DFT (r2SCAN) predicts that Al3NiCuIrY3 (#174) has a DOS near EF (about ±0.4 eV) of 0.742 states/eV per atom.

DFT (PBEsol) gives Co6Cu2AgAl6 (Fmmm) an a-axis lattice constant of 3.970 angstrom, a lattice parameter b of 11.92 angstrom, a c-axis length of 15.56 angstrom, a mass per unit volume of 6.772 g/cm^3 and an average nearest-neighbor distance of 2.463 angstrom.